AsHo3O7 [C2/m, no. 12] | DFT (r2SCAN) | heat of formation: -3.23 eV per atom
AsB [P6_3mc, no. 186] | TASK | calculated difference between the minimum direct gap and the fundamental gap with the TASK functional: 1.21 eV
CoLi5N4 [P4/m, no. 83] | DFT (r2SCAN) | ρ_calc: 3.22 g/cm³ | energy relative to competing phases: 114 meV/atom | cohesive energy (E_coh): 3.46 eV per atom | N(EF): 0.06 per eV per atom
AgBiS2 [Pnma, no. 62] | hybrid DFT (HSE06) | lattice thermal conductivity along the most conductive direction at room temperature from the Boltzmann transport equation with HSE06: 1.72 W/(m K)
AlBGeO6Sr [P-3, no. 147] | DFT (r2SCAN) | magnetic moment: 0.00 μB per atom
B2BaF2N2 [P-3, no. 147] | r2SCAN+rVV10 | ρ_calc: 3.94 g/cm³ | energy relative to competing phases: 33 meV/atom | cohesive energy (E_coh): 6.30 eV per atom
Mo3NO3 [P6_3/m, no. 176] | DFT (PBEsol) | magnetic moment: 0.00 μB per atom
Cs2P2Pd [Cmcm, no. 63] | r2SCAN+rVV10 | shear modulus μ: 12 GPa | modulus of elasticity: 30 GPa
N2OSrW [Cc, no. 9] | rev-vdW-DF2 | ρ_calc: 8.12 g/cm³ | energy relative to competing phases: 5 meV/atom
NaLaThRuAsO2Te [P4/nmm] | DFT (r2SCAN) | average volume per atom: 20.1 Å^3/atom
CoAl(BO3)2 [P2/c] | DFT (r2SCAN) | ρ_calc: 4.29 g/cm³ | energy relative to competing phases: 30 meV/atom | cohesive energy (E_coh): 6.19 eV per atom
β-Sn [I41/amd] | DFT (r2SCAN) | bulk modulus B0: 54 GPa; vs lab value: bulk modulus = 52.9 GPa
Cs2RbSrSiS4I [P21/c] | DFT (r2SCAN) | average volume per atom: 34.3 Å^3/atom
H4PdSr [C2/c, no. 15] | DFT (r2SCAN) | clamped-ion permittivity ε∞ computed with the r2SCAN functional: 5.16
ilmenite-type O3SiZn | DFT (r2SCAN) | heat of formation: -2.38 eV per atom; vs lab value: O3SiZn (orthorhombic, Pbca): formation enthalpy = -1232 kJ/mol
F2Na3 [R-3m, no. 166] | DFT (r2SCAN) | bulk modulus B0: 29 GPa
BaCuHSb [P4/nmm, no. 129] | r2SCAN+rVV10 | difference in %R between polarizations (λ = 1064 nm): 60 points
S2Sc2Se [Immm, no. 71] | G0W0 with spin-orbit coupling | calculated band-gap energy: 2.54 eV
MnGeO4 [Cmmm] | DFT (r2SCAN) | ρ_calc: 5.70 g/cm³ | energy relative to competing phases: 4 meV/atom | cohesive energy (E_coh): 4.96 eV per atom
(0001) Ge2HfN4 surface [P-3m1, no. 164] | DFT (r2SCAN) | IP: 6.56 eV
InO [I4/mmm, no. 139] | r2SCAN+rVV10 | average volume per atom: 18.0 Å^3/atom
Zn2AuInTe4 [I-42m] | hybrid DFT (HSE06) | calculated minimum direct band gap: 1.07 eV
MgAl14O18(NO3)2(OH)6 [P-1], element: N, hole: whole | r2SCAN, with a whole hole | N K-edge energy at the first inflection point (full core hole): 404.4 eV | position of the first N K-edge XANES peak (full core hole): 404.8 eV | N K-edge XANES first-peak cross section (full core hole): 5.875 Mb | position of the nitrogen K-edge absorption maximum in the full core-hole (FCH) approximation: 404.8 eV
CoGa2GeLi2Mn3Ni3 [Imm2, no. 44] | DFT (r2SCAN) | highest magnetic moment on any atom: 3.60 μB | Js: 1.01 T | absolute DOS spin polarization at EF: 0.00 % | magnetic energy difference ΔE = E_other − EFM (lowest-energy other order): 54.3 meV per magnetic atom